When the fcc Cu Σ27(115)[1-10] symmetric tilt grain boundary with a solute S atom (ground-state solute position, one solute per 1.00 nm² of boundary) is calculated with r2SCAN, the nearest Cu neighbour distance from the S solute is 2.47 angstrom, the net Bader charge of the S solute is -0.75 e and the Voronoi atomic volume of segregated S is 11.8 Å3.